NiAl(110) (clean surface), surface Al atom (bonded to 6 Ni and 4 Al, and to Ni of the adsorbate; level with the adsorbate-free surface's top heavy atom) beside reacted Ni(CO)4 (split into C3NiO3 (on Al and Ni) and CO (on Ni)), adsorbed at an areal density of 1.08/nm²
functional: r²SCAN+rVV10
remark: other products may be lower
shortest Al–Ni bond length: 2.48 Å
maximum Al–Ni bond length: 2.63 Å
Al-Al bond length (min): 2.81 Å
upper end of the Al–Al bond-length range: 3.01 Å
surface–adsorbate Al–Ni bond length: 2.51 Å